* a-Al₂O₃ with a surface OH coverage of 7.2 per nm², CF3C2H4SH adsorbed, in-plane cell area 1.11 nm²: r²SCAN+rVV10 (remark: one patch of a glass that a learned potential made; the slab has a lower form) shortest distance from the molecule's S to the surface's Al 2.58 Å, shortest distance from the molecule's F to the surface's H 2.10 Å, adsorbate net charge from Bader analysis 0.01 e
* reaction Ta((CH3)3CN)N* → Ta((CH3)3CN)* + N* on N-terminated ε-TaN(10-11): optB88-vdW//rev-vdW-DF2 (remark: this method puts whole depositions too far uphill) ΔrE for separately adsorbed species 0.80 eV